Relaxed structures from a DFT study of Te on Sb's site at the Sb core of the 90° Shockley partial in AlSb (F-43m)

They can include metastable forms and reference structures, such as a clean host or a free molecule. Learned potentials proposed many of the starting structures, and made any amorphous part.

The defect in the dipole's cell (Al288Sb287Te, charge -3), relaxed in r2SCAN:
576
Lattice="21.3824 -21.4636 0.0156 23.9224 21.4636 -0.0279 0 0 17.4789" pbc="T T T"
Sb 22.24 -18.345 0.017
Al 24.735 -17.436 0.018
Sb 24.629 -14.758 0.011
Al 19.568 -13.88 0.012
Sb 11.954 -11.211 0.01
Sb 19.554 -11.194 0.01
Al 22.083 -10.292 0.009
Sb 22.131 -7.613 0.013
Al 9.379 -6.676 0.014
Al 17.096 -6.708 0.003
Al 24.658 -6.702 0.01
Al 32.138 -6.744 0.005
Sb 32.207 -4.089 0.007
Sb 39.505 -4.148 0.011
Sb 9.288 -3.995 0.02
Sb 17.232 -4.029 0.001
Sb 24.79 -4.026 0.017
Al 34.703 -3.208 0.014
Al 4.187 -3.121 0.012
Al 19.802 -3.14 0.011
Al 27.32 -3.109 0.016
Sb 35.16 -0.604 0.015
Sb 20.172 -0.478 0.011
Sb 41.582 -0.493 0.026
Sb 27.624 -0.44 0.023
Al 39.004 0.338 0.035
Al 1.25 0.447 0.029
Al 22.707 0.443 0.018
Al 30.165 0.463 0.028
Sb 38.52 3.008 -0.006
Sb 23.019 3.112 0.008
Sb 30.608 3.123 0.009
Sb 15.63 3.259 -0.006
Al 25.558 4.024 0.016
Al 33.215 3.96 -0.004
Al 41.041 3.981 -0.016
Al 18.124 4.073 0.004
Sb 18.202 6.726 -0.002
Sb 25.685 6.704 0.003
Sb 33.289 6.662 -0.01
Al 35.852 7.528 -0.014
Al 20.704 7.607 -0.004
Al 28.222 7.597 0.009
Sb 20.732 10.272 -0.008
Sb 28.265 10.281 -0.003
Al 23.235 11.181 -0.011
Al 30.799 11.173 0
Sb 23.199 13.854 -0.017
Sb 30.777 13.86 -0.011
Al 18.195 14.668 -0.008
Al 25.706 14.758 -0.015
Sb 25.599 17.432 -0.021
Al 20.559 18.305 -0.009
Sb 3.803 -0.454 0.096
Al 8.67 0.433 0.064
Al 15.092 0.671 0.326
Al 12.73 0.664 1.409
Sb 13.329 -3.903 2.021
Al 13.267 -6.612 2.115
Al 33.866 0.39 2.08
Sb 11.932 3.174 2.06
Al 7.063 4.085 2.143
Al 14.378 4.153 2.149
Al 9.473 7.652 2.12
Sb 18.463 -18.344 2.189
Al 20.973 -17.436 2.198
Sb 20.862 -14.758 2.193
Sb 28.364 -14.715 2.171
Al 15.735 -13.918 2.194
Al 23.375 -13.859 2.193
Sb 15.747 -11.207 2.186
Sb 23.347 -11.182 2.191
Sb 30.83 -11.161 2.165
Al 10.697 -10.255 2.2
Al 18.286 -10.296 2.197
Al 25.857 -10.266 2.192
Al 33.345 -10.323 2.179
Sb 33.341 -7.678 2.185
Sb 18.338 -7.604 2.205
Sb 25.899 -7.595 2.193
Sb 10.714 -7.535 2.194
Al 35.86 -6.88 2.179
Al 20.884 -6.712 2.201
Al 28.415 -6.692 2.185
Sb 35.846 -4.263 2.169
Sb 5.507 -3.995 2.205
Sb 21.023 -4.032 2.212
Sb 28.532 -4.022 2.193
Al 38.275 -3.252 2.2
Al 15.974 -3.079 2.164
Al 23.573 -3.119 2.208
Al 31.057 -3.134 2.191
Al 8.031 -3.042 2.243
Sb 23.896 -0.451 2.229
Sb 31.334 -0.466 2.216
Al 19.04 0.43 2.225
Al 26.458 0.461 2.237
Al 42.831 0.454 2.165
Sb 34.497 3.028 2.169
Sb 4.605 3.118 2.186
Sb 19.29 3.104 2.19
Sb 26.81 3.129 2.203
Al 37.149 3.839 2.168
Al 21.8 4.016 2.196
Al 29.388 4.004 2.224
Sb 37.123 6.576 2.171
Sb 21.925 6.691 2.183
Sb 29.49 6.695 2.196
Sb 14.447 6.795 2.178
Al 16.963 7.604 2.181
Al 24.44 7.606 2.186
Al 32.051 7.558 2.203
Sb 16.978 10.256 2.179
Sb 24.487 10.285 2.178
Sb 32.088 10.269 2.183
Al 19.479 11.146 2.18
Al 27.007 11.193 2.18
Sb 19.448 13.805 2.179
Sb 26.988 13.875 2.174
Al 21.933 14.734 2.171
Al 29.512 14.785 2.177
Sb 21.831 17.402 2.167
Al 24.31 18.324 2.165
Sb 23.972 20.996 2.176
Sb 37.835 -0.628 2.263
Sb 16.544 -0.457 2.259
Al 5.118 0.463 2.256
Sb 7.72 -0.366 2.415
Sb 12.77 -0.409 3.939
Sb 35.099 -0.679 4.133
Sb 14.51 -7.535 4.339
Al 34.688 -3.287 4.337
Al 12.171 -3.009 4.265
Al 39.131 0.403 4.318
Sb 15.542 3.109 4.314
Sb 38.567 3.061 4.344
Al 41.083 4.007 4.344
Al 10.732 4.13 4.269
Sb 10.719 6.786 4.292
Al 20.579 18.32 4.349
Sb 22.248 -18.335 4.385
Al 24.747 -17.428 4.387
Sb 17.065 -14.772 4.374
Sb 24.633 -14.754 4.378
Al 19.59 -13.87 4.379
Al 27.131 -13.843 4.371
Sb 11.96 -11.207 4.379
Sb 19.57 -11.187 4.376
Sb 27.097 -11.173 4.372
Al 14.485 -10.25 4.361
Al 22.096 -10.288 4.376
Al 29.602 -10.274 4.356
Sb 22.147 -7.61 4.377
Sb 29.623 -7.615 4.368
Al 32.136 -6.752 4.367
Al 17.074 -6.672 4.387
Al 24.671 -6.693 4.378
Al 9.461 -6.554 4.384
Sb 32.176 -4.1 4.386
Sb 39.513 -4.117 4.387
Sb 17.172 -3.982 4.399
Sb 24.816 -4.02 4.381
Sb 9.492 -3.818 4.393
Al 4.162 -3.129 4.38
Al 19.764 -3.121 4.391
Al 27.348 -3.102 4.389
Sb 3.799 -0.457 4.382
Sb 41.677 -0.468 4.359
Sb 27.716 -0.443 4.406
Al 15.269 0.42 4.416
Al 22.678 0.447 4.424
Al 1.272 0.461 4.369
Sb 23.027 3.115 4.381
Sb 30.663 3.077 4.402
Sb 8.238 3.262 4.362
Al 33.287 3.884 4.402
Al 18.048 3.996 4.363
Al 25.565 4.033 4.383
Sb 33.32 6.609 4.39
Sb 18.168 6.668 4.362
Sb 25.696 6.716 4.369
Al 35.866 7.536 4.358
Al 20.675 7.57 4.366
Al 28.233 7.621 4.37
Al 13.215 7.657 4.359
Sb 20.719 10.239 4.359
Sb 13.212 10.303 4.36
Sb 28.291 10.311 4.361
Al 15.734 11.125 4.366
Al 23.22 11.164 4.361
Al 30.831 11.22 4.36
Sb 15.72 13.77 4.367
Sb 23.191 13.838 4.355
Sb 30.845 13.928 4.355
Al 18.203 14.691 4.366
Al 25.695 14.748 4.356
Sb 25.585 17.421 4.352
Sb 20.128 -0.458 4.471
Al 30.314 0.391 4.52
Al 8.831 0.673 4.699
Al 11.188 0.659 5.786
Sb 11.907 3.176 6.436
Sb 15.765 -11.177 6.543
Sb 30.839 -11.162 6.538
Al 13.262 -6.612 6.545
Sb 13.317 -3.901 6.54
Al 38.269 -3.168 6.544
Sb 38.04 -0.489 6.525
Al 42.87 0.463 6.542
Al 37.256 3.945 6.544
Al 14.4 4.046 6.511
Sb 14.431 6.715 6.529
Sb 37.177 6.651 6.542
Al 9.482 7.643 6.493
Al 16.943 7.574 6.543
Al 24.432 7.597 6.549
Al 32.047 7.571 6.55
Sb 16.973 10.231 6.544
Sb 24.481 10.275 6.544
Sb 32.086 10.278 6.544
Al 19.476 11.128 6.543
Al 27.001 11.181 6.543
Sb 19.457 13.788 6.536
Sb 26.977 13.859 6.539
Al 21.938 14.737 6.541
Al 29.498 14.762 6.533
Sb 21.839 17.41 6.534
Al 24.321 18.334 6.542
Sb 18.462 -18.339 6.57
Al 20.977 -17.437 6.574
Sb 20.865 -14.757 6.569
Sb 28.363 -14.707 6.573
Al 15.779 -13.874 6.557
Al 23.379 -13.859 6.567
Sb 23.348 -11.181 6.564
Al 10.698 -10.256 6.563
Al 18.304 -10.286 6.559
Al 25.858 -10.264 6.554
Al 33.348 -10.293 6.557
Sb 18.353 -7.603 6.555
Sb 25.903 -7.592 6.561
Sb 33.349 -7.645 6.56
Sb 10.712 -7.538 6.566
Al 35.861 -6.814 6.562
Al 20.896 -6.713 6.56
Al 28.421 -6.689 6.555
Sb 35.839 -4.17 6.562
Sb 5.482 -4.026 6.555
Sb 21.035 -4.038 6.558
Sb 28.551 -4.024 6.566
Al 7.994 -3.066 6.559
Al 23.583 -3.124 6.562
Al 31.055 -3.054 6.563
Al 15.928 -3.047 6.607
Sb 23.935 -0.46 6.575
Sb 31.752 -0.496 6.583
Al 18.817 0.439 6.638
Al 35.444 0.364 6.58
Al 4.905 0.454 6.611
Al 26.471 0.461 6.565
Sb 34.713 2.994 6.567
Sb 4.596 3.131 6.564
Sb 19.257 3.097 6.556
Sb 26.816 3.133 6.56
Al 21.78 4.002 6.555
Al 29.39 4.021 6.556
Al 7.064 4.095 6.573
Sb 21.916 6.68 6.55
Sb 29.487 6.709 6.552
Sb 24.032 21.014 6.554
Sb 7.392 -0.443 6.657
Sb 16.207 -0.373 6.779
Sb 11.156 -0.433 8.298
Al 11.803 -3.034 8.627
Al 30.279 0.395 8.609
Al 10.744 4.114 8.634
Al 27.119 -13.809 8.745
Sb 27.094 -11.147 8.743
Al 14.493 -10.285 8.733
Al 22.093 -10.283 8.749
Al 29.606 -10.266 8.723
Sb 14.542 -7.587 8.707
Sb 29.632 -7.604 8.738
Al 17.097 -6.706 8.743
Al 24.666 -6.697 8.747
Al 32.145 -6.738 8.75
Sb 32.192 -4.081 8.745
Sb 39.516 -4.137 8.696
Sb 17.231 -4.027 8.74
Al 19.801 -3.139 8.747
Al 27.333 -3.104 8.736
Sb 20.167 -0.478 8.744
Sb 41.703 -0.476 8.732
Sb 27.69 -0.443 8.738
Al 22.7 0.445 8.741
Al 39.189 0.426 8.688
Sb 8.302 3.126 8.726
Sb 23.017 3.114 8.74
Sb 30.652 3.079 8.72
Sb 38.576 3.068 8.743
Sb 15.627 3.259 8.732
Al 33.278 3.878 8.718
Al 25.555 4.027 8.735
Al 41.093 4.018 8.739
Al 18.12 4.074 8.741
Sb 33.317 6.605 8.717
Sb 18.2 6.728 8.733
Sb 25.682 6.706 8.735
Sb 10.711 6.769 8.677
Al 35.861 7.537 8.724
Al 13.216 7.625 8.711
Al 20.703 7.604 8.735
Al 28.218 7.603 8.732
Sb 13.211 10.278 8.717
Sb 20.735 10.267 8.73
Sb 28.264 10.285 8.73
Al 15.729 11.114 8.725
Al 23.235 11.18 8.729
Al 30.799 11.177 8.726
Sb 15.716 13.763 8.727
Sb 23.204 13.852 8.726
Sb 30.777 13.864 8.724
Al 18.204 14.672 8.71
Al 25.71 14.759 8.727
Sb 25.607 17.433 8.726
Al 20.578 18.308 8.718
Sb 22.242 -18.339 8.768
Al 24.738 -17.433 8.764
Sb 17.063 -14.761 8.751
Sb 24.632 -14.755 8.754
Al 19.59 -13.863 8.755
Sb 11.956 -11.205 8.751
Sb 19.565 -11.179 8.751
Sb 22.139 -7.605 8.752
Al 9.379 -6.675 8.753
Sb 9.287 -3.994 8.76
Sb 24.801 -4.022 8.753
Al 34.716 -3.301 8.8
Al 4.193 -3.119 8.758
Al 8.667 0.435 8.807
Al 1.276 0.457 8.804
Sb 3.821 -0.451 8.853
Sb 35.212 -0.685 9.094
Al 15.09 0.67 9.065
Al 12.729 0.664 10.149
Sb 37.846 -0.656 10.689
Sb 13.329 -3.903 10.761
Sb 11.932 3.174 10.799
Sb 20.861 -14.758 10.941
Sb 28.365 -14.714 10.913
Al 15.734 -13.921 10.936
Al 23.375 -13.859 10.937
Sb 15.745 -11.21 10.928
Sb 23.347 -11.182 10.933
Sb 30.831 -11.159 10.907
Al 10.697 -10.255 10.939
Al 18.285 -10.298 10.938
Al 25.857 -10.266 10.933
Al 33.347 -10.324 10.922
Sb 33.34 -7.677 10.931
Sb 18.336 -7.605 10.945
Sb 25.898 -7.595 10.932
Sb 10.715 -7.535 10.934
Al 20.882 -6.713 10.938
Al 28.414 -6.694 10.923
Al 13.267 -6.612 10.857
Sb 5.508 -3.995 10.95
Sb 21.02 -4.033 10.948
Sb 28.523 -4.022 10.928
Al 38.294 -3.284 10.885
Al 15.974 -3.079 10.904
Al 23.57 -3.12 10.936
Al 31.045 -3.137 10.933
Sb 23.888 -0.451 10.945
Sb 31.295 -0.464 10.919
Al 26.446 0.463 10.914
Al 42.811 0.453 10.945
Sb 4.607 3.119 10.931
Sb 19.29 3.104 10.925
Sb 26.804 3.131 10.918
Al 37.153 3.839 10.921
Al 21.8 4.015 10.93
Al 29.379 4.008 10.897
Al 7.064 4.086 10.886
Al 14.378 4.152 10.888
Sb 37.118 6.574 10.91
Sb 21.925 6.691 10.922
Sb 29.486 6.698 10.91
Sb 14.447 6.794 10.916
Al 16.965 7.601 10.918
Al 24.439 7.606 10.921
Al 32.046 7.564 10.898
Al 9.474 7.652 10.861
Sb 16.98 10.253 10.913
Sb 24.487 10.285 10.917
Sb 32.086 10.273 10.904
Al 19.48 11.144 10.912
Al 27.007 11.192 10.916
Sb 19.449 13.804 10.904
Sb 26.988 13.874 10.916
Al 21.934 14.733 10.91
Al 29.512 14.785 10.916
Sb 21.829 17.402 10.904
Al 24.309 18.325 10.908
Sb 23.958 20.997 10.934
Sb 18.465 -18.343 10.952
Al 20.976 -17.435 10.953
Al 35.861 -6.892 10.953
Sb 35.855 -4.264 10.976
Al 8.032 -3.042 10.986
Sb 16.545 -0.457 10.997
Al 19.04 0.43 10.961
Al 33.808 0.399 11.042
Al 5.121 0.464 11.014
Sb 34.489 3.02 10.968
Sb 7.723 -0.366 11.161
Sb 12.774 -0.41 12.679
Al 12.172 -3.009 13.005
Al 10.734 4.126 13.009
Sb 10.718 6.782 13.032
Sb 22.25 -18.339 13.134
Al 24.748 -17.429 13.131
Sb 17.035 -14.804 13.119
Sb 24.631 -14.755 13.121
Al 19.566 -13.89 13.123
Al 27.13 -13.844 13.113
Sb 11.957 -11.214 13.12
Sb 19.556 -11.204 13.117
Sb 27.096 -11.172 13.113
Al 14.48 -10.258 13.104
Al 22.084 -10.299 13.117
Al 29.601 -10.273 13.098
Sb 22.137 -7.619 13.117
Sb 29.619 -7.611 13.11
Sb 14.509 -7.541 13.08
Al 32.134 -6.759 13.116
Al 17.072 -6.676 13.127
Al 24.66 -6.7 13.115
Al 9.461 -6.554 13.124
Sb 32.171 -4.097 13.127
Sb 39.504 -4.137 13.099
Sb 17.171 -3.985 13.139
Sb 24.798 -4.026 13.117
Sb 9.494 -3.819 13.133
Al 34.676 -3.294 13.146
Al 4.157 -3.132 13.123
Al 19.763 -3.123 13.129
Al 27.326 -3.109 13.115
Sb 3.783 -0.461 13.13
Sb 41.493 -0.492 13.051
Sb 27.624 -0.44 13.118
Al 38.868 0.329 13.083
Al 1.248 0.453 13.13
Al 30.159 0.472 13.125
Sb 38.507 3.009 13.099
Sb 15.546 3.108 13.053
Sb 23.027 3.114 13.115
Sb 30.6 3.129 13.113
Sb 8.241 3.259 13.102
Al 18.052 3.993 13.101
Al 25.564 4.032 13.106
Al 33.202 3.976 13.131
Al 41.041 3.97 13.099
Sb 18.171 6.665 13.099
Sb 25.696 6.714 13.103
Sb 33.287 6.671 13.107
Al 35.854 7.526 13.101
Al 13.214 7.649 13.099
Al 20.677 7.573 13.106
Al 28.234 7.616 13.097
Sb 20.717 10.245 13.099
Sb 13.211 10.293 13.1
Sb 28.291 10.307 13.096
Al 15.736 11.099 13.107
Al 23.22 11.164 13.102
Al 30.829 11.22 13.089
Sb 15.725 13.737 13.117
Sb 23.187 13.838 13.098
Sb 30.846 13.927 13.091
Al 18.198 14.675 13.089
Al 25.693 14.745 13.098
Sb 25.578 17.419 13.097
Al 20.558 18.313 13.078
Te 35.005 -0.638 13.158
Sb 20.13 -0.459 13.206
Al 15.274 0.42 13.156
Al 22.68 0.446 13.152
Al 8.837 0.671 13.441
Al 11.193 0.658 14.526
Sb 11.91 3.174 15.176
Al 9.48 7.638 15.232
Sb 18.437 -18.368 15.309
Al 20.954 -17.455 15.312
Sb 20.849 -14.773 15.308
Sb 28.362 -14.71 15.312
Al 15.723 -13.932 15.299
Al 23.366 -13.869 15.306
Sb 15.741 -11.22 15.283
Sb 23.339 -11.189 15.303
Sb 30.835 -11.168 15.277
Al 10.697 -10.256 15.302
Al 18.282 -10.312 15.299
Al 25.85 -10.271 15.294
Al 33.345 -10.307 15.296
Sb 33.344 -7.661 15.302
Sb 18.342 -7.623 15.294
Sb 25.891 -7.598 15.3
Sb 10.713 -7.538 15.305
Al 35.855 -6.833 15.298
Al 20.885 -6.725 15.3
Al 28.407 -6.695 15.296
Al 13.262 -6.613 15.284
Sb 35.874 -4.198 15.321
Sb 5.482 -4.033 15.294
Sb 21.027 -4.047 15.298
Sb 28.514 -4.024 15.305
Sb 13.32 -3.902 15.279
Al 38.326 -3.208 15.299
Al 7.993 -3.069 15.298
Al 23.574 -3.13 15.304
Al 31.032 -3.132 15.319
Al 15.931 -3.047 15.347
Sb 37.904 -0.618 15.341
Sb 23.916 -0.464 15.316
Sb 31.335 -0.466 15.311
Al 42.717 0.415 15.271
Al 4.908 0.451 15.348
Al 26.44 0.472 15.31
Sb 34.471 2.993 15.288
Sb 4.601 3.128 15.303
Sb 19.263 3.097 15.296
Sb 26.793 3.139 15.301
Al 37.123 3.806 15.292
Al 14.403 4.043 15.251
Al 21.787 4.001 15.296
Al 29.354 4.034 15.304
Al 7.067 4.093 15.313
Sb 37.113 6.553 15.283
Sb 14.433 6.711 15.268
Sb 21.919 6.68 15.291
Sb 29.476 6.719 15.293
Al 16.947 7.562 15.283
Al 24.438 7.592 15.29
Al 32.028 7.601 15.29
Sb 16.979 10.216 15.284
Sb 24.483 10.271 15.285
Sb 32.078 10.299 15.283
Al 19.473 11.136 15.283
Al 27.004 11.173 15.283
Sb 19.445 13.799 15.28
Sb 26.976 13.853 15.278
Al 21.926 14.741 15.279
Al 29.499 14.755 15.273
Sb 21.815 17.415 15.274
Al 24.299 18.336 15.278
Sb 23.933 21.008 15.282
Sb 7.394 -0.447 15.394
Al 33.901 0.325 15.387
Al 18.826 0.439 15.379
Sb 16.214 -0.373 15.519
Sb 11.16 -0.434 17.036
Sb 14.542 -7.591 17.445
Al 11.804 -3.035 17.365
Al 10.745 4.112 17.373
Sb 10.71 6.766 17.416
Sb 17.039 -14.791 17.486
Al 27.116 -13.812 17.483
Sb 27.09 -11.15 17.481
Al 14.489 -10.291 17.47
Al 29.601 -10.268 17.461
Sb 29.625 -7.607 17.476
Sb 8.304 3.124 17.465
Al 13.215 7.619 17.45
Sb 13.21 10.27 17.457
Al 15.731 11.096 17.461
Sb 15.717 13.738 17.455
